First-principles data

YZn2SbO6 (R3)
functional: SevenNet-0 (machine-learned potential)
bulk modulus: 144 GPa